YF3 [Cmcm] by r2SCAN → strongest infrared line 246 cm-1, strongest infrared line's intensity 409 km/mol, total infrared intensity 1241 km/mol, highest polar longitudinal frequency 506 cm-1